DFT results

Crystal & Symmetry & Case & Theory & Remark & Specific surface energy [J/m^2] \\
\hline
(11-20) Cu2V surface & P6/mmm & 8.3 Å thick film & DFT (LDA) & doubtful: it includes the strain energy of another functional's geometry & 2.62 \\
AuAl & Pnma & (100) surface, 15.5 Å film & rVV10 & - & 1.19 \\
(1 0 0) ordered Hg0.5Zn0.5Te surface & Pmn2_1 & 6.6 Å thick film & DFT-HSE06 & - & 0.20 \\
(10-10) Hf6PtTe2 surface & P-62m & 19.8 Å thick film & PET-OMat-S (machine-learned potential) & - & 0.98 \\
(1 1 0) Se3Sn2Sr surface & Pmc2_1 & 11.3 Å thick film & PET-OMAD-S (machine-learned potential) & - & 0.38 \\
Sc4SiPS2 & I-4m2 & (100) surface, 13.1 Å film & r2SCAN+rVV10 & doubtful: it includes the strain energy of another functional's geometry & 0.94 \\
(1 0 0) Pb3S2Se surface & Immm & 8.4 Å thick film & LAK & doubtful: it includes the strain energy of another functional's geometry & 0.25 \\
(1 0 0) NbO6Ta2 surface & P4_2/mnm & 9.9 Å thick film & r2SCAN+D3(BJ) & - & 1.59 \\
(1 1 0) GeNiRh2 surface & Fm-3m & 8.3 Å thick film & DFT-r2SCAN & - & 1.62 \\
(1 0 1) ordered In0.5Ga0.5Te surface & I4/mcm & 7.8 Å thick film & HISS & doubtful: it includes the strain energy of another functional's geometry & 0.35 \\
(1 1 0) La4Mg3Sc surface & P4/mmm & 13.7 Å thick film & DFT-PBEsol & - & 0.92 \\
(0001) Au2Co3Ta2 surface & R-3m & 6.6 Å thick film & MACE-MPA-0 (machine-learned potential) & - & 1.17 \\
(0 0 1) FeMn2 surface & C2/m & 11.2 Å thick film & DFT-r2SCAN & doubtful: it includes the strain energy of another functional's geometry & 3.42 \\
SrCa2Zn3 & P4/mmm & (101) surface, 10.5 Å film & DFT-PBEsol & - & 0.80 \\
(1 1 0) AgPdZr surface & I4mm & 9.8 Å thick film & DFT-HSE06 & doubtful: it includes the strain energy of another functional's geometry & 1.50 \\
(10-11) Ag8LaTe6 surface & R-3 & 12.6 Å thick film & DFT-PBEsol & - & 0.33 \\
(1 0 0) GaNiZr4 surface & I422 & 13.3 Å thick film & r2SCAN+rVV10 & - & 2.20 \\
(10-11) In7Mg2 surface & P-31m & 8.4 Å thick film & DFT (LDA) & doubtful: it includes the strain energy of another functional's geometry & 0.50 \\
(11-20) NiO6PtSr2 surface & R-3 & 8.3 Å thick film & DFT-r2SCAN & - & 1.23 \\
(1 0 0) AsIrTe surface & Pmn2_1 & 13.8 Å thick film & DFT-HSE06 & doubtful: it includes the strain energy of another functional's geometry & 1.48 \\
(0001) CrPt3 surface & P6_3/mmc & 11.2 Å thick film & MACE-MPA-0 (machine-learned potential) & - & 1.61 \\
CdF2 & P42/mnm & (110) surface, 18.1 Å film & DFT-PBEsol & - & 0.43 \\
(1 0 0) CaFeGe2Mn surface & I-4m2 & 7.7 Å thick film & DFT-r2SCAN & doubtful: it includes the strain energy of another functional's geometry & 1.36 \\
(1 1 0) Au2V3 surface & I4/mmm & 4.3 Å thick film & r2SCAN+SOC & - & 1.75 \\